DFT results

Formula & Space group & Case & Theory & Result \\
\hline
NaMn$_2$InTe$_4$ & I$\bar{4}$2m, #121 & - & SevenNet-l3i5 (machine-learned potential) & enthalpy of formation -0.37 eV per atom \\
TaMn$_6$Al$_3$As$_3$ & P$\bar{6}$m2, #187 & under biaxial strain of -2.4% in the (0001) plane & DFT-PBEsol & out-of-plane strain ε$_⊥$ for the (0001) orientation 0.721 % \\